crystal & method & remark & average electron effective mass [m0] \\
\hline
amorphous InGaZnO4 of low density (5.53 g/cm³) & TASK & a learned potential made the glass; not checked against measurements & 0.314 \\